Q: What does CAM-B3LYP give for a Cl(F) center in Cs3SO4F (space group P-43m) (substituted fraction x = 1/4)?
A: The theoretical widest gap near the Fermi level is 9.079 eV and the theoretical gap between filled and empty levels is 9.079 eV.

Task: estimate the HSE06 result for a neutral v(Pt) center in MgPtAl (space group Pnma) (24-atom host supercell, chemical potentials taken from the elemental phases) (remark: doubtful: it includes the strain energy of another functional's geometry).
Answer: defect formation energy 3.23 eV

Task: estimate the MACE-MPA-0 (machine-learned potential) result for a neutral v(La) center in La2Ir4GeSi3 (space group P-4m2) (30-atom host supercell, chemical potentials taken from the elemental phases).
Answer: defect formation energy 4.42 eV

Task: estimate the r2SCAN result for a neutral O vacancy (site 7 of 8) in zeta-V2O5 (space group C2/m) (42-atom cell).
Answer: net spin moment of the cell 2 μB and largest spin moment on one atom 0.642 μB

Task: estimate the HSE06 result for the (11-20) surface of CsCdBiBr6 (space group P312) (3.6 Å film).
Answer: surface energy 0.11 J/m²

Task: estimate the PBEsol result for BaAu2Bi4 (space group P42/mnm).
Answer: elastic constant C33 79.08 GPa, elastic constant C44 20.63 GPa and Poisson's ratio (Hill average) 0.401

Task: estimate the HSE06 result for ThZrTiO6 (space group Cm).
Answer: theoretical band gap 5.02 eV

Q: What does r2SCAN+D3(BJ) give for a Ca(Cu) center in CuSiO3 (copper(II) metasilicate) (space group Pmma) (substituted fraction x = 1/8) (remark: not the ground state)?
A: The net spin moment of the cell is 7 μB and the largest spin moment on one atom is 0.728 μB.